F on O's site in amorphous InGaZnO4 of low density (5.53 g/cm³) (at an O site originally bonded to Zn at 1.98 Å, In at 2.15 Å, In at 2.40 Å, In at 2.40 Å, Fermi level at the conduction band minimum, against ½F2 and ½O2) was studied in r²SCAN (remark: a learned potential made the glass; not checked against measurements; one site in one model; in a larger cell the conduction band may take its electrons), where its formation energy (charge -1) equals -0.06 eV.
the gas-phase reaction B(allyl)Cl2 → BCl2 + allyl was studied in ωB97M-V//PBE0-D3(BJ) (remark: not checked against measurements), where its bond dissociation enthalpy at 298 K equals 378.8 kJ/mol, its Gibbs energy of reaction at 298 K and 1 bar equals 330 kJ/mol, its Gibbs energy of reaction at 500 K and 1 bar equals 295 kJ/mol and its Gibbs energy of reaction at 700 K and 1 bar equals 260 kJ/mol.
The point defect As_Al in wurtzite aluminium nitride (charge state +2, free-carrier scattering neglected, defect concentration 1 × 10²⁰ cm⁻³) was studied in PBEsol (partly with r2SCAN force constants) + T-matrix and Boltzmann transport (remark: the same calculation in r2SCAN missed its lab check on dopants that give free carriers; the defect's scattering is probably a little low), where its mean phonon-defect scattering rate (2 THz) equals 0.57 ns⁻¹, its mean phonon-defect scattering rate (3 THz) equals 3.6 ns⁻¹, its mean phonon-defect scattering rate (4 THz) equals 15 ns⁻¹, its mean phonon-defect scattering rate (6 THz) equals 110 ns⁻¹, its mean phonon-defect scattering rate (8 THz) equals 77 ns⁻¹ and its mean phonon-defect scattering rate (12 THz) equals 79 ns⁻¹.
amorphous In-Ti-O (In:Ti = 5:1) was studied in r²SCAN (remark: a learned potential made the glass; not checked against measurements), where its mean In-O bond length equals 2.187 Å, its mean Ti-O bond length equals 1.956 Å, its mean coordination number of In equals 5.64, its mean coordination number of Ti equals 5.32 and its mean coordination number of O equals 3.53.
Within binary-encounter-Bethe (BEB) theory on Hartree-Fock orbitals with an ωB97M-V threshold, gaseous GaCl3(thf) (name: trichloro(tetrahydrofuran)gallium) (remark: not checked against measurements) is found to have a total electron-impact ionization cross section at 12 eV of 0.132 Å², a total electron-impact ionization cross section at 15 eV of 2.15 Å², a total electron-impact ionization cross section at 20 eV of 6.92 Å², a total electron-impact ionization cross section at 30 eV of 14.0 Å², a total electron-impact ionization cross section at 50 eV of 20.3 Å² and a total electron-impact ionization cross section at 70 eV of 21.9 Å².
Within r2SCAN+rVV10, a full inhibitor layer of benzaldehyde (bound by benzaldehyde → C7H5O* + ½ H2) on clean W(110) (inhibitor coverage 2.0 nm⁻² (molecules), 1.48 nm² cell) (remark: this method missed its lab check on layers' densities and losses) is found to have a mean reaction energy per molecule of -3.93 eV and a reaction energy of putting back the most weakly held molecule of -3.81 eV.
Within HSE06-D3(BJ)//r2SCAN+rVV10 with a ωB97M-V cluster correction, the reaction BH3(g) → BH2* + H* (dissociative adsorption) at two bonded surface atoms (bare Si and bare Si) on Si(110) surface with all other surface sites capped by H (1.25 nm² supercell) (remark: r2SCAN+rVV10 missed its lab check on barriers; a higher saddle may lie on the way; the saddle covers only a later part of the step) is found to have an activation barrier (from the start of the path) of -0.01 eV, a transition-state energy (relative to the separated reactants) of -1.75 eV and a reverse barrier of 0.37 eV.
A Zn atom (bonded to 3 O and 1 H; to 4 O without the defect; 1.67 Å from the defect) at interstitial H (charge -1; as H on metal; nearest metals Zn at 1.7 Å, Zn at 1.7 Å, Ga at 2.8 Å, Ga at 3.0 Å and Ga at 3.4 Å) in In-Ga-Zn oxide (amorphous, 1:3:2 metal atomic ratio) was studied in r²SCAN (remark: not checked against measurements; a learned potential made the glass; usually not the lowest form at this charge; without the cell's charged background, about 0.2 eV higher per unit of positive charge; with the core hole its sign may differ), where its initial-state Zn 1s binding-energy shift (relative to its element's mean in the defect-free film) equals 0.36 eV and its initial-state Zn 1s binding-energy shift (relative to the same atom without the defect) equals -0.13 eV.
Within ωB97M-V/SMD//B3LYP-D4, the first intermediate in the aqueous cleavage of the Si-Si bond of Si(OH)3-SiH3 (a cluster model of silicon) by water (2 further explicit waters, in pure water, associative path; at this point: adduct) is found to have a Si-Si Wiberg bond order (bond to the leaving group) of 0.85, an intrinsic atomic orbital charge on the central Si of 1.54 e and an intrinsic atomic orbital charge on the leaving Si of 0.23 e.
the reaction Co(EtCp)2(g) + 5 H2(g) → Co(s) + 7 C2H4(g) was studied in ωB97M-V with measured sublimation enthalpies (remark: this method missed its lab check), where its reaction enthalpy at 298 K equals 1.45 eV.
gaseous MoBr (name: molybdenum monobromide) was studied in ωB97M-V without VV10//ωB97X-D3(BJ), where its dipole moment equals 5.04 D.
Within r2SCAN+rVV10, the reaction O-H* + Ge2H6 → O-GeH3* + GeH4 on methyl-functionalized amorphous SiO₂ (model of SiOCH) with 2.8 Si-CH₃/nm² and 1.4 OH/nm² (surface cell area 1.45 nm²) (remark: one patch of a glass that a learned potential made; the slab may have a lower form) is found to have a length of the new Ge-O bond in the product of 1.78 Å.
An In atom (bonded to 6 O; to 5 O without the defect; 2.61 Å from the defect) at interstitial H (charge -1; as a hydroxyl; nearest metals In at 2.6 Å, In at 2.7 Å, In at 3.0 Å, In at 3.1 Å and In at 3.2 Å) in am-In₂O₃ was studied in r²SCAN (remark: not checked against measurements; a learned potential made the glass; it may ionize in a larger cell; metals trap two of the electrons, and in HSE06 such forms are almost never as stable as charge +1; includes a lasting rearrangement of the glass; without the cell's charged background, about 0.2 eV higher per unit of positive charge; with the core hole its sign may differ), where its initial-state In 1s binding-energy shift (relative to its element's mean in the defect-free film) equals 0.21 eV and its initial-state In 1s binding-energy shift (relative to the same atom without the defect) equals 0.00 eV.
An O atom (bonded to 3 In and 1 Ga; 2.57 Å from the defect) at an O vacancy holding two H (charge +2; as one H on metal and a hydroxyl; the missing O was bonded to 4 In; nearest metals In at 2.0 Å, In at 2.3 Å, In at 2.4 Å, In at 2.7 Å and In at 3.6 Å) in amorphous In-Ga-Zn oxide (In:Ga:Zn = 2:1:1) was studied in r²SCAN (remark: such values missed their lab check; a learned potential made the glass), where its quadrupole coupling C_Q of ¹⁷O equals -2.34 MHz and its field-gradient asymmetry η equals 0.56.
Within HSE, the Va_O-Si_Al associate in alpha-aluminum(III) oxide (charge 0, spin 1/2, about C1 symmetry, nucleus: Al with 5 O at 1.87 to 2.05 Å, 3.11 Å from the atom with the most spin) (remark: this charge is never the stable one; the isotropic part lacks core polarization) is found to have an isotropic ²⁷Al hyperfine coupling a of 490 MHz and an axial ²⁷Al hyperfine coupling b (A∥ = a + 2b) of 19.0 MHz.
A surface Hf atom (bonded to 6 O, and to O and C of the adsorbate; 1.6 Å below the adsorbate-free surface's top heavy atom) beside intact adsorbed CO2 on hydroxylated (1̄11) surface of monoclinic HfO₂ with 2.3 terminal and 2.3 bridging OH groups per nm² (areal coverage of 0.76 per square nanometer) was studied in r2SCAN+rVV10 (remark: at best metastable, as a reacted form is lower), where its shortest bond length Hf-O equals 1.99 Å, its longest bond length Hf-O equals 2.26 Å, its bond length Hf-O (to the adsorbate) equals 2.28 Å and its bond length Hf-C (to the adsorbate) equals 2.66 Å.
Within r2SCAN+rVV10, AlCl₃/NiSi(010), clean surface, Pnma setting (b shortest) (molecularly adsorbed at 0.89 per nm²) (remark: not checked against measurements; the thin slab distorts; the surface is metastable, as it has a lower form) is found to have an adsorption energy (against half a free Al2Cl6 molecule) of -1.53 eV.
wurtzite ZnO with Mg on 16.7% of the cation sites ((0001) film at -3% biaxial strain, one quasi-random Zn40Mg8O48 cell, uniform polarization reversal through the layered hexagonal structure) was studied in r²SCAN (remark: not checked against measurements), where its switching barrier equals 367.1 meV per formula unit and its energy of the reversed state relative to the start, with the dopants left in place equals -0.1 meV per formula unit.
Hf(NEt2)4 adsorbed on Mo(110), with half a layer of O in threefold hollows (2×1) (molecularly adsorbed at 0.55 per nm²) was studied in r2SCAN+rVV10 (remark: at best metastable, as a reacted form is lower in r2SCAN+rVV10), where its shortest bond from adsorbate C to surface Mo equals 2.54 Å, its shortest bond from adsorbate Hf to surface O equals 2.37 Å, its shortest bond from adsorbate N to surface Mo equals 2.25 Å, its shortest bond from adsorbate H to surface Mo equals 1.98 Å, its largest change in Hf-N bond length on adsorption equals 0.253 Å and its largest change in C-H bond length on adsorption equals 0.076 Å.
InP (F-43m) with Mg on 3.12% of the In sites (6.1×10²⁰ cm⁻³) (periodic array of neutral dopants, at the undoped r2SCAN+rVV10 lattice, no spin-orbit coupling) was studied in r²SCAN (remark: not checked against measurements), where its number of free holes per dopant equals 1.
The Va_Ga-B_Ga associate in wurtzite gallium mononitride (net magnetization 2 μB (q = +1), 3 μB (q = 0)) was studied in r²SCAN (remark: the same atoms are lower as another defect; may be a broken-symmetry spin state; the spin is unsure), where its mass-weighted displacement ΔQ between the charge states (+1/0) equals 1.23 amu^½ Å and its largest displacement of an atom between the charge states (+1/0) equals 0.07 Å.
Within r2SCAN+rVV10//rev-vdW-DF2, the decomposition of surface-bound CH₂NH₂ to surface-bound CH₂ and NH₂ on silicon-terminated NbSi₂(101̄2) (remark: not checked against measurements) is found to have a reaction energy (each species adsorbed separately) of -1.10 eV.
Within RPBE, H at the Rh(111)/TiN(111) coincidence interface with N-terminated TiN (1.00 nm² of interface per solute atom, surface cell ratio 16:13, relative rotation 13.9°, residual TiN strain -0.4% / -0.4%) (remark: the same calculation in r2SCAN missed its lab check; an idealized interface, with no sites tried inside the TiN) is found to have a Rice-Wang change in the work of separation per solute atom (negative if embrittling) (solute on the TiN fracture surface) of -1.41 eV.
Within rev-vdW-DF2, Ir(C₂H₅)(CO)₃ on the mixed aluminum/iridium-terminated IrAl (110) surface (remark: this method missed its lab check) is found to have a formation energy (against Ir(s), CH4(g), H2O(g) and H2(g)) of 4.88 eV.